Calculated properties

We ran rev-vdW-DF2 on the band of the Si-O stretch of OH bonded to Si (mixed with the motion of the slab's own bonds; 2 modes per cell) at the reacting site before the step O-HfCl3* + iPrOH → O-HfCl2(OiPr)* + HCl (earlier: HfCl4 binds at O-H and loses Cl as HCl) on α-cristobalite SiO2(101) with 4.9 single silanols per nm² (1.6 nm² cell) (remark: such values missed their lab check in r2SCAN+rVV10) and found that its harmonic wavenumber (intensity-weighted mean) is 957 cm-1.